C12H10Br2CdN2O4 [P-1]
functional: rVV10
calculated band gap: 1.9 eV